First-principles data

* K₂Se₃ [Cmc2₁, orthorhombic]: r2SCAN volumetric mass density 3.38 g cm⁻³, ΔE vs. competing phases -30 meV/atom, cohesion energy 2.81 eV atom⁻¹; vs observed: density 3.31 g/cm³ (directly measured, not X-ray density)
* Sr₂CuTeO₆ [I4/m, tetragonal]: r2SCAN volumetric mass density 6.12 g cm⁻³, ΔE vs. competing phases -5 meV/atom, cohesion energy 4.71 eV atom⁻¹